Computed values

Rb8Bi2Se (Immm, #71)
functional: r2SCAN+rVV10
calculated minimum direct band gap with spin-orbit coupling: 0.24 eV

AuGaS2 (Cc, #9)
functional: r²SCAN
calculated minimum direct band gap with spin-orbit coupling: 1.95 eV